Relaxed structures from a DFT study of interstitial Ti at the perfect screw dislocation in Si (Fd-3m)

They can include metastable forms and reference structures, such as a clean host or a free molecule. Learned potentials proposed many of the starting structures, and made any amorphous part.

The defect in the dipole's cell (Si576Ti, charge +1, net moment 3 μB), relaxed in r2SCAN:
577
Lattice="20.3435 -18.8596 1.9249 19.8426 18.8596 -1.9245 0 0 15.3992" pbc="T T T"
Si 28.889 9.817 -0.956
Si 13.283 8.966 -0.686
Si 26.657 9.07 -0.736
Si 13.278 6.61 -0.623
Si 15.503 9.772 -0.552
Si 24.41 13.008 -0.574
Si 17.763 5.879 -0.46
Si 24.439 5.924 -0.532
Si 19.972 9.04 -0.492
Si 22.194 9.844 -0.534
Si 15.503 12.129 -0.522
Si 22.187 12.203 -0.483
Si 19.982 6.684 -0.449
Si 17.721 12.933 -0.443
Si 17.793 3.524 -0.319
Si 17.701 15.288 -0.31
Si 19.911 16.105 -0.29
Si 13.572 -0.451 0.05
Si 15.737 0.366 -0.027
Si 39.064 0.389 0.002
Si 19.848 18.456 -0.048
Si 5.595 0.44 0.08
Si 28.779 0.536 0.293
Si 24.637 -3.509 0.399
Si 13.503 -2.81 0.36
Si 5.486 2.785 0.358
Si 34.528 3.477 0.388
Si 26.858 -2.701 0.544
Si 32.31 2.657 0.51
Si 11.317 -3.7 0.644
Si 7.718 3.507 0.608
Si 11.305 -6.019 0.718
Si 7.71 5.881 0.704
Si 29.143 -6.681 0.844
Si 30.013 6.679 0.848
Si 30.02 9.037 0.922
Si 9.053 -6.684 1.043
Si 9.924 9.012 0.974
Si 9.925 6.648 1.052
Si 31.364 -5.931 1.19
Si 27.751 3.684 1.24
Si 27.764 6.004 1.169
Si 12.159 9.755 1.2
Si 25.546 9.847 1.237
Si 31.366 -3.568 1.299
Si 14.409 5.845 1.348
Si 25.544 12.212 1.3
Si 6.76 -2.664 1.379
Si 12.205 2.678 1.351
Si 16.632 6.647 1.441
Si 23.325 6.706 1.405
Si 16.625 9.003 1.391
Si 23.318 9.063 1.373
Si 18.846 9.806 1.433
Si 14.38 12.906 1.393
Si 4.541 -3.488 1.501
Si 33.586 -2.805 1.53
Si 25.568 2.794 1.53
Si 14.426 3.487 1.494
Si 21.105 5.904 1.483
Si 18.836 12.161 1.477
Si 21.054 12.967 1.466
Si 10.286 -0.548 1.603
Si 18.918 2.738 1.64
Si 21.13 3.548 1.617
Si 21.023 15.321 1.608
Si 33.515 -0.458 1.793
Si 25.501 0.436 1.847
Si 23.337 -0.381 1.921
Si 2.196 0.416 1.906
Si 12.405 0.354 1.884
Si 18.991 0.388 1.909
Si 35.726 0.364 1.907
Si 16.784 -0.429 1.957
Si 6.674 -0.34 2.028
Si 19.16 -16.12 2.178
Si 21.371 -15.305 2.2
Si 21.272 -3.54 2.209
Si 16.83 -2.782 2.187
Si 21.347 -12.95 2.332
Si 19.085 -6.699 2.338
Si 21.303 -5.894 2.349
Si 14.618 -3.586 2.29
Si 23.481 -2.724 2.255
Si 35.663 2.708 2.26
Si 4.361 3.574 2.284
Si 16.883 -12.216 2.372
Si 23.566 -12.149 2.408
Si 16.874 -9.858 2.423
Si 23.563 -9.791 2.441
Si 19.096 -9.055 2.381
Si 14.63 -5.941 2.42
Si 14.659 -13.02 2.463
Si 25.785 -6.632 2.515
Si 10.152 -2.772 2.511
Si 12.413 -9.086 2.622
Si 25.783 -8.987 2.578
Si 12.415 -6.738 2.63
Si 28.033 -3.502 2.585
Si 31.156 3.49 2.551
Si 28.023 -5.869 2.704
Si 8.813 2.867 2.655
Si 31.154 5.855 2.694
Si 28.798 0.564 2.801
Si 8.709 0.561 2.931
Si 28.891 9.834 2.9
Si 7.933 -5.865 3.035
Si 11.058 5.847 3.045
Si 32.509 -6.754 3.119
Si 28.913 2.869 3.078
Si 26.662 9.075 3.143
Si 7.944 -3.497 3.154
Si 30.248 -2.805 3.222
Si 11.061 3.481 3.184
Si 13.283 6.631 3.234
Si 26.662 6.718 3.154
Si 13.278 8.992 3.171
Si 24.441 5.932 3.329
Si 15.502 9.78 3.302
Si 22.192 9.836 3.313
Si 15.496 12.137 3.332
Si 24.408 12.996 3.265
Si 34.714 -3.599 3.443
Si 17.757 5.871 3.389
Si 19.978 6.677 3.398
Si 19.971 9.033 3.356
Si 22.186 12.194 3.363
Si 17.714 12.939 3.41
Si 3.391 -2.72 3.485
Si 15.566 2.699 3.476
Si 17.782 3.514 3.527
Si 24.46 3.577 3.457
Si 17.683 15.294 3.547
Si 36.923 -2.786 3.555
Si 22.249 2.768 3.565
Si 19.897 16.107 3.568
Si 26.772 -0.338 3.721
Si 3.239 -0.379 3.821
Si 36.883 -0.433 3.785
Si 15.607 0.358 3.831
Si 22.3 0.419 3.838
Si 32.525 0.376 3.815
Si 39.087 0.387 3.836
Si 19.832 18.457 3.831
Si 13.382 -0.458 3.932
Si 20.108 -0.4 3.863
Si 5.404 0.436 3.899
Si 30.425 -0.573 4.029
Si 22.495 -16.094 4.099
Si 18.036 -15.34 4.136
Si 17.95 -3.567 4.127
Si 20.161 -2.752 4.106
Si 24.626 -3.489 4.24
Si 13.489 -2.801 4.209
Si 5.471 2.794 4.209
Si 34.528 3.497 4.244
Si 18.009 -12.984 4.275
Si 24.686 -12.932 4.335
Si 20.229 -12.178 4.267
Si 20.22 -9.821 4.308
Si 15.754 -6.723 4.332
Si 22.434 -6.659 4.299
Si 17.972 -5.922 4.257
Si 13.541 -12.236 4.433
Si 15.757 -9.079 4.364
Si 22.442 -9.017 4.35
Si 24.656 -5.851 4.394
Si 26.842 -2.664 4.354
Si 32.309 2.693 4.38
Si 26.909 -12.152 4.507
Si 13.539 -9.883 4.5
Si 26.908 -9.797 4.52
Si 11.257 -3.523 4.458
Si 7.657 3.683 4.495
Si 11.264 -5.897 4.554
Si 7.668 6.002 4.569
Si 29.142 -6.689 4.694
Si 30.02 6.661 4.684
Si 29.137 -9.048 4.767
Si 9.925 9.021 4.823
Si 30.02 9.023 4.763
Si 9.049 -6.663 4.902
Si 9.921 6.663 4.896
Si 31.39 -6.019 5.026
Si 27.807 5.891 5.031
Si 31.403 -3.696 5.122
Si 27.818 3.517 5.12
Si 12.154 9.768 5.072
Si 25.532 9.87 5.089
Si 6.771 -2.696 5.199
Si 12.215 2.648 5.229
Si 14.41 5.831 5.196
Si 16.626 9.001 5.24
Si 23.313 9.066 5.225
Si 25.531 12.224 5.155
Si 4.55 -3.506 5.338
Si 14.434 3.469 5.348
Si 21.098 5.907 5.333
Si 16.631 6.641 5.291
Si 23.316 6.709 5.257
Si 18.849 9.804 5.281
Si 18.842 12.162 5.322
Si 14.376 12.913 5.254
Si 21.062 12.97 5.313
Si 33.591 -2.82 5.369
Si 25.589 2.788 5.384
Si 8.69 0.531 5.452
Si 18.909 2.738 5.486
Si 21.12 3.553 5.464
Si 21.037 15.327 5.451
Si 33.671 -0.464 5.644
Si 6.57 -0.373 5.732
Si 18.972 0.387 5.733
Si 25.708 0.446 5.676
Si 16.781 -0.432 5.759
Si 23.477 -0.37 5.769
Si 2.196 0.414 5.807
Si 35.83 0.369 5.764
Si 12.302 0.324 5.878
Si 19.168 -16.123 6.023
Si 21.379 -15.313 6.046
Si 16.824 -2.782 6.027
Si 14.613 -3.591 6.135
Si 21.286 -3.528 6.064
Si 23.502 -2.713 6.114
Si 35.679 2.71 6.101
Si 4.357 3.573 6.14
Si 21.354 -12.957 6.18
Si 16.886 -12.206 6.224
Si 19.1 -9.047 6.233
Si 19.091 -6.691 6.192
Si 21.311 -5.884 6.201
Si 14.665 -13.006 6.322
Si 23.573 -12.154 6.257
Si 16.878 -9.849 6.275
Si 23.563 -9.798 6.289
Si 14.63 -5.945 6.26
Si 12.408 -9.084 6.443
Si 25.79 -9.016 6.421
Si 12.407 -6.727 6.431
Si 25.78 -6.653 6.357
Si 27.978 -3.495 6.398
Si 8.822 2.753 6.361
Si 31.141 3.505 6.422
Si 28.004 -5.865 6.541
Si 10.162 -2.882 6.505
Si 30.365 -0.547 6.54
Si 31.141 5.872 6.552
Si 28.89 9.818 6.743
Si 10.267 -0.577 6.782
Si 7.916 -5.861 6.894
Si 30.208 -2.861 6.949
Si 11.041 5.844 6.887
Si 32.502 -6.735 7
Si 7.915 -3.496 7.033
Si 11.03 3.476 7.006
Si 26.656 6.72 6.961
Si 13.283 8.964 7.013
Si 26.658 9.071 6.968
Si 28.944 2.772 7.058
Si 13.279 6.608 7.076
Si 15.502 9.774 7.149
Si 24.412 13.008 7.126
Si 17.764 5.878 7.241
Si 24.44 5.926 7.17
Si 19.974 9.039 7.208
Si 22.195 9.844 7.166
Si 15.501 12.133 7.179
Si 22.188 12.202 7.216
Si 34.685 -3.591 7.3
Si 3.412 -2.721 7.325
Si 15.582 2.706 7.335
Si 24.454 3.571 7.3
Si 19.982 6.683 7.251
Si 17.721 12.933 7.256
Si 36.903 -2.786 7.42
Si 22.241 2.767 7.404
Si 17.792 3.523 7.381
Si 17.696 15.288 7.388
Si 19.908 16.105 7.409
Si 32.432 0.414 7.487
Si 22.294 0.415 7.639
Si 13.571 -0.451 7.749
Si 3.372 -0.378 7.679
Si 20.085 -0.401 7.688
Si 26.713 -0.367 7.725
Si 36.87 -0.436 7.675
Si 15.736 0.365 7.673
Si 39.061 0.388 7.709
Si 19.85 18.456 7.653
Si 5.596 0.441 7.78
Si 28.854 0.544 7.915
Si 22.488 -16.092 7.961
Si 18.046 -15.334 7.981
Si 17.941 -3.562 7.973
Si 20.153 -2.751 7.951
Si 18.014 -12.98 8.122
Si 20.233 -12.177 8.112
Si 22.433 -6.662 8.148
Si 17.965 -5.917 8.106
Si 24.634 -3.504 8.097
Si 13.503 -2.81 8.059
Si 5.486 2.785 8.057
Si 34.543 3.497 8.083
Si 24.688 -12.932 8.195
Si 20.222 -9.822 8.156
Si 15.754 -9.075 8.214
Si 22.443 -9.019 8.198
Si 15.746 -6.719 8.183
Si 24.656 -5.863 8.241
Si 26.855 -2.698 8.241
Si 32.322 2.7 8.213
Si 13.531 -12.218 8.285
Si 13.526 -9.855 8.347
Si 11.318 -3.7 8.343
Si 7.718 3.507 8.308
Si 26.903 -12.132 8.405
Si 26.903 -9.782 8.397
Si 11.305 -6.019 8.418
Si 7.709 5.882 8.403
Si 29.124 -6.677 8.536
Si 30.014 6.678 8.544
Si 29.14 -9.042 8.618
Si 30.02 9.036 8.62
Si 9.053 -6.683 8.743
Si 9.922 9.014 8.672
Si 9.925 6.65 8.751
Si 31.347 -5.94 8.884
Si 27.762 3.668 8.937
Si 27.769 5.993 8.871
Si 12.158 9.758 8.893
Si 25.546 9.848 8.939
Si 31.318 -3.568 9.014
Si 14.41 5.844 9.047
Si 25.545 12.213 9.001
Si 6.761 -2.664 9.078
Si 12.204 2.678 9.05
Si 16.631 6.647 9.14
Si 23.324 6.707 9.106
Si 16.625 9.004 9.089
Si 23.319 9.064 9.073
Si 18.846 9.806 9.132
Si 14.375 12.927 9.086
Si 4.543 -3.488 9.2
Si 33.553 -2.784 9.227
Si 25.572 2.791 9.23
Si 14.426 3.486 9.193
Si 21.105 5.904 9.183
Si 18.838 12.162 9.175
Si 21.056 12.967 9.164
Ti 30.859 -0.891 9.263
Si 10.286 -0.549 9.303
Si 18.917 2.737 9.339
Si 21.129 3.548 9.316
Si 21.026 15.321 9.304
Si 33.502 -0.415 9.471
Si 23.351 -0.381 9.618
Si 2.198 0.416 9.605
Si 12.405 0.354 9.584
Si 18.99 0.387 9.606
Si 25.522 0.433 9.55
Si 35.729 0.384 9.611
Si 16.783 -0.43 9.656
Si 6.676 -0.339 9.727
Si 19.156 -16.12 9.879
Si 21.368 -15.307 9.901
Si 21.274 -3.539 9.91
Si 16.831 -2.782 9.886
Si 21.345 -12.952 10.032
Si 19.087 -6.697 10.038
Si 21.305 -5.893 10.049
Si 14.618 -3.586 9.99
Si 23.484 -2.724 9.958
Si 35.653 2.725 9.967
Si 4.361 3.573 9.984
Si 16.888 -12.209 10.072
Si 23.563 -12.152 10.107
Si 16.877 -9.853 10.123
Si 23.559 -9.796 10.14
Si 19.098 -9.053 10.081
Si 14.631 -5.941 10.119
Si 14.664 -13.004 10.163
Si 25.773 -6.641 10.214
Si 10.153 -2.772 10.211
Si 12.413 -9.086 10.322
Si 25.778 -8.994 10.278
Si 12.416 -6.738 10.33
Si 27.997 -3.53 10.281
Si 31.152 3.495 10.254
Si 28.009 -5.891 10.409
Si 8.813 2.867 10.355
Si 31.148 5.859 10.395
Si 28.815 0.5 10.588
Si 8.71 0.562 10.631
Si 28.891 9.832 10.6
Si 7.933 -5.866 10.735
Si 11.059 5.849 10.744
Si 32.509 -6.748 10.816
Si 28.919 2.827 10.769
Si 26.663 9.071 10.842
Si 7.945 -3.497 10.854
Si 11.062 3.482 10.883
Si 13.283 6.633 10.93
Si 26.664 6.712 10.853
Si 13.278 8.995 10.866
Si 30.177 -2.841 10.999
Si 24.441 5.931 11.028
Si 15.501 9.786 10.995
Si 22.192 9.837 11.013
Si 15.495 12.146 11.025
Si 24.408 12.998 10.964
Si 34.698 -3.571 11.148
Si 17.757 5.87 11.088
Si 19.977 6.677 11.097
Si 19.97 9.034 11.055
Si 22.186 12.195 11.063
Si 17.716 12.942 11.106
Si 36.919 -2.781 11.25
Si 3.393 -2.719 11.182
Si 15.565 2.699 11.175
Si 17.781 3.514 11.226
Si 24.458 3.576 11.154
Si 17.69 15.298 11.239
Si 22.247 2.767 11.262
Si 19.903 16.109 11.261
Si 26.764 -0.371 11.435
Si 3.242 -0.379 11.519
Si 36.879 -0.43 11.49
Si 15.607 0.357 11.53
Si 22.298 0.417 11.53
Si 32.456 0.4 11.539
Si 39.086 0.39 11.532
Si 19.835 18.458 11.527
Si 13.381 -0.458 11.631
Si 20.106 -0.401 11.558
Si 5.407 0.436 11.598
Si 22.494 -16.094 11.799
Si 18.034 -15.34 11.839
Si 17.949 -3.568 11.827
Si 20.16 -2.753 11.806
Si 24.62 -3.499 11.945
Si 13.489 -2.802 11.908
Si 5.473 2.794 11.909
Si 18.006 -12.983 11.976
Si 24.686 -12.933 12.035
Si 20.227 -12.18 11.967
Si 20.217 -9.823 12.008
Si 15.753 -6.724 12.032
Si 22.43 -6.663 12
Si 17.972 -5.922 11.957
Si 30.351 -0.556 11.962
Si 34.513 3.494 11.956
Si 13.538 -12.236 12.135
Si 15.756 -9.08 12.064
Si 22.44 -9.021 12.051
Si 24.652 -5.859 12.097
Si 26.842 -2.69 12.075
Si 32.28 2.711 12.1
Si 26.909 -12.153 12.207
Si 13.537 -9.883 12.201
Si 26.907 -9.799 12.22
Si 11.257 -3.524 12.158
Si 7.658 3.683 12.194
Si 11.264 -5.898 12.254
Si 7.669 6.002 12.27
Si 29.14 -6.694 12.398
Si 30.017 6.656 12.388
Si 29.137 -9.051 12.469
Si 9.928 9.021 12.525
Si 30.018 9.02 12.464
Si 9.049 -6.665 12.602
Si 9.922 6.663 12.597
Si 31.392 -6.028 12.723
Si 27.806 5.875 12.727
Si 31.423 -3.708 12.84
Si 27.814 3.495 12.815
Si 12.158 9.769 12.768
Si 25.531 9.87 12.786
Si 6.771 -2.696 12.898
Si 12.215 2.649 12.928
Si 14.409 5.834 12.895
Si 16.625 9.004 12.935
Si 23.312 9.066 12.924
Si 25.53 12.225 12.854
Si 14.381 12.915 12.95
Si 4.549 -3.505 13.037
Si 14.434 3.471 13.047
Si 21.097 5.907 13.032
Si 16.631 6.643 12.989
Si 23.315 6.709 12.956
Si 18.848 9.806 12.98
Si 18.841 12.164 13.021
Si 21.062 12.971 13.012
Si 33.599 -2.804 13.085
Si 25.582 2.779 13.078
Si 21.036 15.328 13.149
Si 8.69 0.531 13.152
Si 18.908 2.738 13.185
Si 21.12 3.552 13.163
Si 6.571 -0.373 13.432
Si 33.65 -0.447 13.358
Si 18.971 0.386 13.43
Si 25.684 0.434 13.371
Si 16.781 -0.433 13.458
Si 23.459 -0.377 13.464
Si 2.198 0.415 13.503
Si 35.819 0.368 13.46
Si 12.302 0.324 13.577
Si 19.167 -16.121 13.725
Si 21.379 -15.313 13.747
Si 16.823 -2.783 13.726
Si 14.613 -3.592 13.834
Si 21.283 -3.532 13.765
Si 23.498 -2.719 13.818
Si 35.675 2.707 13.805
Si 4.359 3.573 13.839
Si 21.353 -12.958 13.88
Si 16.882 -12.209 13.925
Si 19.097 -9.05 13.933
Si 19.089 -6.694 13.892
Si 21.308 -5.888 13.902
Si 14.658 -13.008 14.025
Si 23.572 -12.157 13.958
Si 16.875 -9.852 13.976
Si 23.562 -9.801 13.99
Si 14.629 -5.946 13.96
Si 12.405 -9.086 14.144
Si 25.789 -9.021 14.123
Si 12.406 -6.729 14.131
Si 25.779 -6.66 14.06
Si 28 -3.518 14.117
Si 8.822 2.753 14.061
Si 31.116 3.497 14.143
Si 10.162 -2.882 14.204
Si 28.005 -5.881 14.252
Si 31.134 5.864 14.258
Si 10.267 -0.576 14.481
Si 30.397 -0.617 14.467
Si 7.916 -5.861 14.594
Si 11.042 5.844 14.587
Si 32.506 -6.737 14.705
Si 7.914 -3.496 14.733
Si 30.246 -2.921 14.677
Si 11.03 3.476 14.706
Si 26.655 6.719 14.654
Si 28.914 2.754 14.769
Si 34.714 -3.591 15.006
Si 3.412 -2.721 15.024
Si 15.582 2.707 15.034
Si 24.453 3.569 14.997
Si 36.923 -2.782 15.113
Si 22.239 2.766 15.103
Si 32.425 0.334 15.265
Si 22.287 0.414 15.338
Si 3.371 -0.377 15.378
Si 20.08 -0.402 15.387
Si 26.664 -0.378 15.413
Si 36.875 -0.433 15.371
Si 22.49 -16.092 15.66
Si 18.043 -15.336 15.682
Si 17.939 -3.563 15.673
Si 20.15 -2.752 15.651
Si 18.013 -12.982 15.823
Si 20.231 -12.178 15.812
Si 22.433 -6.665 15.849
Si 17.963 -5.919 15.806
Si 24.689 -12.932 15.895
Si 20.221 -9.823 15.856
Si 15.751 -9.078 15.915
Si 22.442 -9.021 15.898
Si 15.744 -6.722 15.883
Si 24.655 -5.867 15.943
Si 13.524 -12.224 15.989
Si 13.523 -9.86 16.049
Si 26.904 -12.133 16.105
Si 26.905 -9.783 16.098
Si 29.141 -9.043 16.32
